DFT results

transition-state theory on HSE06-D3(BJ)//r²SCAN+rVV10 run on amorphous HfO2 with 6.7 OH per nm², H2O adsorbed on a full inhibitor layer of iodoethane (bound by EtI → C2H5* + I*; 1.7 per nm²), 1.19 nm² cell (remark: r2SCAN+rVV10 missed its lab check on layers' densities and losses; one patch of a glass that a learned potential made) finished: Arrhenius activation energy for molecular desorption (250 °C) = 0.61 eV, log10 of the molecular desorption rate constant in s⁻¹ at 150 °C = 8.9, log10 of the molecular desorption rate constant in s⁻¹ at 250 °C = 10.3, log10 of the molecular desorption rate constant in s⁻¹ at 350 °C = 11.2, log10 of the molecular desorption rate constant in s⁻¹ at 450 °C = 11.9